{"formula": "Y5Ru2Bi", "sg": "I4/mcm", "xc": "r2SCAN", "modulus of the bismuth nuclear quadrupole coupling e²Qq/h [MHz]": 7.86, "highest nuclear quadrupole resonance frequency of bismuth [MHz]": 1.31}
{"formula": "Sr2LaAu3", "sg": "Cmmm", "xc": "r2SCAN", "400–700 nm absorption cross section per volume of a sphere in water in the small-particle limit [μm²/μm³]": 36, "700–1350 nm absorption cross section per volume of a sphere in water in the small-particle limit [μm²/μm³]": 7.7}
{"formula": "NiCu5Zn2", "sg": "Pbam", "xc": "r2SCAN", "formation energy from the elements [eV per atom]": -0.09}
{"formula": "hexagonal Sc6FeTe2", "sg": "P-62m", "xc": "r2SCAN", "average net Bader charge per Sc atom [e]": 1.18, "average net Bader charge per Fe atom [e]": -3.38, "average net Bader charge per Te atom [e]": -1.86}
{"formula": "tetragonal TiRuRhSb", "sg": "I-4m2", "xc": "r2SCAN", "CIE 1976 lightness": 79, "CIE a*": 0.00, "CIE b*": -5, "metric chroma C*_ab": 5}
{"formula": "orthorhombic Sc3Cu2Ga2", "sg": "Immm", "xc": "r2SCAN", "bulk modulus B [GPa]": 92}
{"formula": "Hf3VIr12", "sg": "P4/mmm", "xc": "r2SCAN", "average volume per atom [Å³ per atom]": 14.9}
{"formula": "tetragonal SrCu2F8", "sg": "I422", "xc": "r2SCAN", "principal component of the electric field gradient at the strontium site [×10²¹ V/m²]": -1.54, "strontium electric field gradient (EFG) asymmetry parameter": 0.00, "modulus of the strontium nuclear quadrupole coupling e²Qq/h [MHz]": 11.4, "highest nuclear quadrupole resonance frequency of strontium [MHz]": 1.89, "principal component of the electric field gradient at the copper site [×10²¹ V/m²]": -23.7, "copper electric field gradient (EFG) asymmetry parameter": 0.02}
{"formula": "orthorhombic Pd3Ag2Au3", "sg": "Immm", "xc": "r2SCAN", "density of states at the Fermi level [per eV per atom]": 0.22}
{"formula": "orthorhombic RhSbO4", "sg": "Imma", "xc": "r2SCAN", "DOS effective mass m_d* of the conduction band [m_0]": 0.84, "conduction band effective density of states N_c at 300 K [cm^-3]": 1.9e+19, "gap to the next-higher conduction band [eV]": 0.59, "effective mass of holes [m_0]": 4.4, "valence band DOS mass [m_0]": 15, "hole effective density of states (Nv) at 300 K [cm^-3]": 1.5e+21}
{"formula": "orthorhombic NbIrSe4", "sg": "Pmn21", "xc": "r2SCAN+rVV10", "average QTAIM atomic volume of Ir [Å^3]": 16.7, "average QTAIM atomic volume of Nb [Å^3]": 12.7, "average QTAIM atomic volume of Se [Å^3]": 25.4}
{"formula": "orthorhombic La2HfO5", "sg": "Pnma", "xc": "r2SCAN", "hole mass along the b-axis [m_0]": 2.8, "effective mass of holes in the c direction [m_0]": 3.0, "hole effective mass along the a axis [m_0]": 19}